First-principles data

* B11 CuTi, [001] axis strained by -3%, remaining dimensions unchanged: PBEsol electronic density of states near the Fermi level (within about 0.2 eV) 0.588 states/eV per atom, mean Fermi velocity ⟨vF⟩ 3.702 10⁵ m/s
* NbWSe4 (space group P-6m2), -1.5% uniaxial strain along [1-100]: r2SCAN+rVV10 electronic density of states near the Fermi level (within about 0.2 eV) 0.437 states/eV per atom, strain energy Es 2.424 meV/atom, uniaxial stress (+ tensile, − compressive) -2.404 GPa